Calculated properties

crystal, space group, system, functional, remark, result
Sr4TiN4, P-1, "neutral vacancy on the N sublattice, N-rich growth conditions", r²SCAN, -, ΔEf 2.9 eV
SrMg2Bi2, P-3m1, -, r²SCANh, -, E_form -0.8 eV atom⁻¹
β-HfMo2O8, C2/c, -, r²SCAN, -, self-trapped hole (STH) level above Ev 1.73 eV; self-trapping energy EST of a hole 0.543 eV
HfNb2Re (210), Fm-3m, -, r²SCAN, -, work function 3.9 eV
SrLa8Sc7O24, P-1, -, HSE, -, mass per unit volume 5.74 g cm⁻³; ΔE vs. competing phases 75 meV atom⁻¹
zinc-blende BePo, F-43m, (331) surface, r²SCAN, may be polar, γ_surf 0.5 J/m2
Sr3Hf2O7, Ccce, -, r²SCAN, -, mass per unit volume 6.96 g cm⁻³; ΔE vs. competing phases 11 meV atom⁻¹; atomization energy per atom 6.69 eV atom⁻¹
Nd2NiMnO6, P21/c, neutral vacancy on the Mn sublattice, r²SCAN+U, 4f moments left out, vacancy-induced Δμ_tot -7 μB